## CaLaMg4As4 (space group C2/m)
HSE results
remark: doubtful: it includes the strain energy of another functional's geometry
energy relative to the composition-weighted average of CaMg2As2 and LaMg2As2 in their P-3m1 forms: 18.31 meV atom⁻¹